Compound	Space group	Method	Remark	Heat of formation [eV per atom]
orthorhombic As₂Ba₂BiPd₄Sb	Cmcm, no. 63	DFT (PBEsol)	doubtful: it relaxed to a cell whose proportions differ from the given one's by over 8%	-0.75
monoclinic C₆MoN₂Ti₆V	Pm, no. 6	r2SCAN+SOC	doubtful: it includes the strain energy of another functional's geometry	-1.12
BaRuPF	P4/nmm	PET-MAD-S 1.6 (machine-learned potential)	-	-2.26
BiAlO3	Pcca	r2SCAN+D4	-	-2.32
monoclinic NbO₈TaY₂	C2, no. 5	hybrid DFT (HSE06)	-	-3.41
Sc3SeS2	Immm	hybrid DFT (HSE06)	doubtful: it includes the strain energy of another functional's geometry	-1.93
monoclinic O₂S₃Sb₂Sr₂	C2/m, no. 12	BLYP	doubtful: it includes the strain energy of another functional's geometry	-1.56
monoclinic Ga₂Ni₄SrY₂	C2/m, no. 12	DFT (r2SCAN)	-	-0.48
monoclinic CuFeSi₄Ti₄	Cm, no. 8	AM05	doubtful: it includes the strain energy of another functional's geometry	-0.73
triclinic C₅MoTa₅	P1, no. 1	hybrid DFT (HSE06)	doubtful: it includes the strain energy of another functional's geometry	-0.66
orthorhombic AgBa₆Mg₅	Cmmm, no. 65	DFT (PBEsol)	-	-0.08
orthorhombic Hg₃La₂Pd₄Zn	C222, no. 21	MACE-MPA-0 (machine-learned potential)	-	-0.52
cubic BiP₃Y₄	Pm-3m, no. 221	LAK	doubtful: it includes the strain energy of another functional's geometry	-1.43
hexagonal C₂GaGeSc₄	P-6m2, no. 187	DFT (r2SCAN)	-	-0.73
rhombohedral Ge₄NiPt₂	R-3m, no. 166	hybrid DFT (HSE06)	doubtful: it includes the strain energy of another functional's geometry	-0.37
tetragonal BaGa₄	I4/mmm, no. 139	hybrid DFT (HSE06)	doubtful: it includes the strain energy of another functional's geometry	-0.48
tetragonal LuO₈ScV₂	I-4, no. 82	hybrid DFT (HSE06)	-	-3.05
orthorhombic Ag₂CuPd₆V₃	Cmmm, no. 65	DFT (LDA)	doubtful: it includes the strain energy of another functional's geometry	-0.16
tetragonal Au₃Hf₂	P4/nmm, no. 129	DFT (r2SCAN)	-	-0.61
Ti3GaN	P4/mbm	hybrid DFT (HSE06)	doubtful: it includes the strain energy of another functional's geometry	-1.06
monoclinic NiSi₄Ti₂Zr	Pm, no. 6	AM05	doubtful: it includes the strain energy of another functional's geometry	-0.69
cubic Al₄Cd₃Ir₄MgRh₄	P-43m, no. 215	PET-OMat-S (machine-learned potential)	-	-0.48
Ni2Cu13	P-1	DFT (r2SCAN)	-	0.01
trigonal Hg₂SeTe₃Zn₂	P3m1, no. 156	r2SCAN+D3(BJ)	doubtful: it includes the strain energy of another functional's geometry	-0.36